With r2SCAN+D3(BJ), we obtain for B2Cl3I3 (P-6) a computed direct band gap of 3.250 eV.
With rev-vdW-DF2, we obtain for WRu3 (P4/mmm) (remark: doubtful) a mean Fermi speed of 4.480 10⁵ m/s.
Calculations on Ti3Ru (Immm) with BEEF-vdW yield a DOS within ~0.2 eV of EF of 1.151 states/eV per atom, a mean Fermi speed of 2.625 10⁵ m/s, an isotropically averaged Drude plasma energy of 4.236 eV and a ρ0λ averaged over transport directions of 8.989 10⁻¹⁶ Ω m².
With GGA-PBEsol, we obtain for Al2InGa2As5 (Cm) (+2.4% biaxial strain in the (010) plane, other dimensions held) (remark: without LO-TO splitting) an ω_max(Γ) of 335 cm^-1.
Calculations on BaAu (R-3m) with GGA-PBEsol (remark: doubtful) yield a DOS within ~0.2 eV of EF of 0.662 states/eV per atom, a mean Fermi speed of 3.623 10⁵ m/s, an isotropically averaged Drude plasma energy of 2.741 eV and a c-axis Drude plasma frequency of 2.792 eV.
Calculations on TaRh (P4/nmm) with GGA-PBEsol yield a DOS within ~0.2 eV of EF of 0.871 states/eV per atom and a mean Fermi speed of 3.866 10⁵ m/s.
With r²SCAN, we obtain for Si5C2Ge2Sn (R3m) a minimum optical phonon frequency ω_min at the Γ point (imaginary modes negative) of 42.65 cm^-1.
Calculations on CdZn5SSe5 (Cm) with Stillinger-Weber (force field) yield an arithmetic mean of the Voigt and Reuss shear moduli of 31.96 GPa, an isotropic Young's modulus in the Voigt–Reuss–Hill (VRH) scheme of 83.18 GPa, a ν (Hill average) of 0.301, a polycrystalline longitudinal elastic wave velocity vl of 4.653 km/s, a shear sound speed (polycrystalline) of 2.482 km/s and a Debye characteristic temperature from elastic data of 289.8 K.
Calculations on AgAu4Sn (F-43m) with GGA-PBEsol yield an enthalpy of formation of 0.04 eV per atom.
With GGA-PBEsol, we obtain for stannite CuMn2InSe4 (-0.75% biaxial strain in the (001) plane) a max. atomic spin moment ms of 3.991 μB, a strain energy of 0.410 meV atom⁻¹ and a direction-averaged in-plane stress σip (positive for tension) of -0.372 GPa.
Calculations on InGa3P2Sb2 (P3m1) with r2SCAN+SOC yield a volume of 25.8 Å³/atom.
Calculations on CsK2Br3 (Immm) (at 2 GPa) with evGW@r2SCAN yield a computed band-gap energy of 7.95 eV.
Calculations on Mg2Cu3As (R-3m) with MACE-MPA-0 (machine-learned potential) (remark: without LO-TO splitting) yield an ω_max(Γ) of 276 cm^-1.
Calculations on HfAl7 (Fm-3m) with r²SCAN yield a DOS within ~0.2 eV of EF of 0.508 states/eV per atom.
With r2SCAN+SOC, we obtain for In2HfZn3 (P4/mmm) a volume of 19.0 Å³/atom.
Calculations on HfZrO (P3m1) with r2SCAN+rVV10 yield an enthalpy of formation of -1.95 eV per atom.